Calculations on ZrNbWN<sub>3</sub> (space group P-3m1) with GGA-PBEsol yield a density of states within about 0.4 eV of the Fermi energy of 0.368 states/eV per atom, a G<sub>VRH</sub> of 152.8 GPa, a Hill-averaged Young's modulus of 396.2 GPa, an elastic stiffness c11 of 571.7 GPa, an elastic stiffness c12 of 212.6 GPa and an elastic stiffness c13 of 193.0 GPa. With r²SCAN, we obtain for Mg2Sc2Ni (space group Fmmm) a density of states within about 0.4 eV of the Fermi energy of 0.598 states/eV per atom. With optB88-vdW, we obtain for Ta<sub>3</sub>IrNi<sub>2</sub> (space group P4/mmm) a density of states within about 0.4 eV of the Fermi energy of 0.906 states/eV per atom. With r²SCAN, we obtain for In<sub>3</sub>AlPNSb<sub>2</sub> (space group Pm) a density of states within about 0.4 eV of the Fermi energy of 0.111 states/eV per atom and an ω<sub>max</sub>(Γ) of the simulation cell of 648.6 cm-1. Calculations on B2 YAl with WC yield a density of states within about 0.4 eV of the Fermi energy of 0.457 states/eV per atom. Calculations on WO<sub>2</sub> (tungsten(IV) oxide) (space group Fm-3m) with LDA yield a density of states within about 0.4 eV of the Fermi energy of 1.239 states/eV per atom. With LDA (VWN), we obtain for Ag<sub>6</sub>BiSb (space group Pmm2) a density of states within about 0.4 eV of the Fermi energy of 0.300 states/eV per atom. With HSE, we obtain for CaCl2-type RuO2 (space group Pnnm) a density of states within about 0.4 eV of the Fermi energy of 0.224 states/eV per atom and an ω<sub>max</sub>(Γ) of the simulation cell of 720.5 cm-1. With MS-B86bl, we obtain for ScCo<sub>3</sub>B<sub>2</sub> (space group P6/mmm) a density of states within about 0.4 eV of the Fermi energy of 0.539 states/eV per atom. Calculations on PtAg (space group Fddd) with vdW-DF3-opt1 yield a density of states within about 0.4 eV of the Fermi energy of 0.834 states/eV per atom. Calculations on ScCo<sub>2</sub>CSi (space group Fmm2) with r2SCAN+rVV10 yield a density of states within about 0.4 eV of the Fermi energy of 0.467 states/eV per atom. With r2SCAN+SOC, we obtain for LiPd<sub>2</sub>Cu<sub>9</sub> (space group P-3m1) a density of states within about 0.4 eV of the Fermi energy of 0.298 states/eV per atom. Calculations on Ru<sub>3</sub>ZnSi<sub>2</sub> (space group P4/mmm) with vdW-DF-cx yield a density of states within about 0.4 eV of the Fermi energy of 0.568 states/eV per atom. Calculations on Au<sub>3</sub>Sn<sub>2</sub>Pb (space group R32) with r²SCAN yield a density of states within about 0.4 eV of the Fermi energy of 0.345 states/eV per atom. Calculations on Pb<sub>8</sub>Si<sub>7</sub>C (space group R3m) (in the unit cell of Sn<sub>8</sub>Si<sub>7</sub>C) with GGA-PBEsol yield a density of states within about 0.4 eV of the Fermi energy of 0.229 states/eV per atom. With LDA, we obtain for ZrTaPd<sub>10</sub> (space group C2/m) a density of states within about 0.4 eV of the Fermi energy of 0.516 states/eV per atom. Calculations on Li<sub>2</sub>HfIn<sub>3</sub> (space group P4/mmm) with optB86b-vdW yield a density of states within about 0.4 eV of the Fermi energy of 0.408 states/eV per atom. With HSEsol, we obtain for ThCr2Si2-type GdIr<sub>2</sub>Si<sub>2</sub> a density of states within about 0.4 eV of the Fermi energy of 0.245 states/eV per atom and a largest atomic spin magnetic moment of 7.139 μB. Calculations on BaLaTeS (space group C2/m) with HSEsol yield a density of states within about 0.4 eV of the Fermi energy of 0.363 states/eV per atom and an ω<sub>max</sub>(Γ) of the simulation cell of 213.8 cm-1. With r²SCAN, we obtain for Ba2GaSi5In2 (space group Amm2) a density of states within about 0.4 eV of the Fermi energy of 0.295 states/eV per atom. With HSE, we obtain for WNb<sub>2</sub>C<sub>2</sub>Si (space group P6<sub>3</sub>/mmc) a density of states within about 0.4 eV of the Fermi energy of 0.442 states/eV per atom, a G<sub>VRH</sub> of 111.7 GPa, a Hill-averaged Young's modulus of 293.8 GPa, an elastic stiffness c11 of 385.9 GPa, an elastic stiffness c12 of 210.2 GPa and an elastic stiffness c13 of 214.2 GPa. With r²SCAN, we obtain for Ti4NiZn (space group P4/mmm) a density of states within about 0.4 eV of the Fermi energy of 0.776 states/eV per atom. Calculations on La<sub>2</sub>CoRhSi<sub>6</sub> (space group Amm2) with GGA-PBEsol yield a density of states within about 0.4 eV of the Fermi energy of 0.355 states/eV per atom, a G<sub>VRH</sub> of 73.09 GPa, a Hill-averaged Young's modulus of 183.8 GPa, an ω<sub>max</sub>(Γ) of the simulation cell of 398.2 cm-1, a formation energy referenced to the I4mm phases of LaCoSi<sub>3</sub> and LaRhSi<sub>3</sub> of -1.510 meV/atom and a Poisson's ratio ν<sub>H</sub> in the Hill approximation of 0.257. Calculations on Ru (elemental ruthenium) (space group Fm-3m) with mBEEF yield a density of states within about 0.4 eV of the Fermi energy of 1.037 states/eV per atom.